Calculated properties

Zr3PtNi2Zn3 in P31m, neutral Ni on the Zr site, 27-atom supercell, elemental reference states / GGA-PBEsol / formation energy: 2.13 eV
Ta4CoAl in P4/mcc, neutral interstitial O atom, 24-atom supercell, elemental reference states / r2SCAN+rVV10 / formation energy: -2.71 eV
Ti2FeCoSb2 in P-4m2, neutral Co on the Fe site, 24-atom supercell, elemental reference states / GGA-PBEsol / formation energy: -0.90 eV
Fe2ZnAl in P4/mmm, neutral vacant Zn site, 32-atom supercell, elemental reference states / HSE (remark: doubtful: it includes the strain energy of another functional's geometry) / formation energy: 1.36 eV
FeZnSnO4 in Imma, neutral interstitial Ar atom, 28-atom supercell, elemental reference states / r²SCAN / formation energy: 6.38 eV
KCl (potassium chloride), neutral vacant K site, supercell of 32 atoms, under potassium-rich conditions / PET-OMat-S (machine-learned potential) / formation energy: 3.31 eV
CaZn3F8 in Cm, neutral vacant F site (site 5 of 8), 36-atom supercell, elemental reference states / GGA-PBEsol / formation energy: 5.23 eV
Y3ZrRh4 in P4/mmm, neutral vacant Y site (14-fold site), 32-atom supercell, elemental reference states / r²SCAN / formation energy: 3.16 eV
CaCu2SiS4 in I-42m, neutral Ar interstitial, 32-atom cell, from the pure elements / HSE (remark: doubtful: it includes the strain energy of another functional's geometry) / formation energy: 3.21 eV
Ga3N2As in P63mc, neutral vacant Ga site (next to 4 N), 48-atom supercell, elemental reference states / r²SCAN (remark: doubtful) / formation energy: 1.82 eV
La2FeZnO6 in R-3, neutral Fe on the Zn site, 40-atom supercell, elemental reference states / r2SCAN+rVV10 / formation energy: -0.67 eV
InGa5Sb6 in P3m1, neutral vacant Sb site (site 1 of 6), 36-atom supercell, elemental reference states / LDA (remark: doubtful: it includes the strain energy of another functional's geometry) / formation energy: 3.11 eV
Sn3Ge7Si2 in C2, neutral Ge vacancy (site 6 of 6), 36-atom cell, from the pure elements / LDA / formation energy: 2.31 eV
MoGa3 in P42/mnm, neutral Ga on the Mo site, supercell of 32 atoms, under gallium-rich conditions / GGA-PBEsol / formation energy: 0.74 eV
Ti2MoAu in Fm-3m, neutral vacant Ti site, 32-atom supercell, elemental reference states / r2SCAN-L (remark: doubtful: it includes the strain energy of another functional's geometry) / formation energy: 2.25 eV
Zr4TaNb3N8 in Amm2, neutral vacant Nb site (site 1 of 3), 32-atom supercell, elemental reference states / HSE (remark: doubtful: it includes the strain energy of another functional's geometry) / formation energy: 2.20 eV
CsK2RhO2 in I4/mmm, neutral K on the Cs site, 30-atom supercell, elemental reference states / MACE-MPA-0 (machine-learned potential) / formation energy: -0.01 eV
CaY3Si8 in P-4m2, neutral vacant Y site (site 2 of 2), 48-atom supercell, elemental reference states / GGA-PBEsol (remark: doubtful) / formation energy: 3.23 eV
Ta3Mo5 in Im-3m, neutral vacant Ta site, supercell of 32 atoms, under tantalum-rich conditions / GGA-PBEsol / formation energy: 4.92 eV
Ti2ZnO in P21/m, neutral interstitial N atom, 32-atom supercell, elemental reference states / GGA-PBEsol (remark: doubtful: it relaxed to a cell whose proportions differ from the given one's by over 8%) / formation energy: -1.83 eV
SrNi2V2O8 in R-3, neutral V vacancy, 52-atom cell, from the pure elements / r²SCAN / formation energy: 11.92 eV
MgZn3S2Se2 in R3m, neutral vacant S site (next to 4 Zn), 32-atom supercell, elemental reference states / GGA-PBEsol / formation energy: 3.71 eV
Y8Te in P-62m, neutral vacant Y site (13-fold site), supercell of 27 atoms, under yttrium-rich conditions / GGA-PBEsol / formation energy: 2.05 eV
NbSi4C5 in R3m, neutral Si on the Nb site, 40-atom supercell, elemental reference states / r²SCAN / formation energy: -0.60 eV